Calculated properties

| formula | symmetry | functional | remark | volume per atom [Å3/atom] |
|---|---|---|---|---|
| InSbGeTe4 | R3m | optPBE-vdW | - | 32 |
| Heusler Co2FeSi | - | DFT (PBEsol) | - | 11 |
| TiFeP | P-62m, No. 189 | MACE-MPA-0 (machine-learned potential) | - | 12 |
| Sc2Ge | P4/nmm, No. 129 | PET-MAD-S 1.6 (machine-learned potential) | - | 21 |
| NbWSe4 | Pm, No. 6 | r2SCAN+D3(BJ) | - | 21 |
| Au8Ag3Ga2 | Cmmm, No. 65 | DFT (PBEsol) | - | 18 |
| Ba2Cu2CoO2Se2 | I4/mmm, No. 139 | PET-OMat-S (machine-learned potential) | doubtful: it relaxed to a cell whose proportions differ from the given one's by over 8% | 19 |
| Zn2CdInGa2 | P4mm | r2SCAN+D3(BJ)-ATM | - | 19 |
| InAl2As3 | Cm, No. 8 | GFN1-xTB (tight binding) | - | 23 |
| ordered Rb0.5K2.5As | P3m1, No. 156 | DFT (PBEsol) | - | 37 |
| HfPd4Zn5 | P4/mmm, No. 123 | DFT (r2SCAN) | - | 15 |
| ZrVCu2Ga4 | P4mm | DFT (PBEsol) | - | 15 |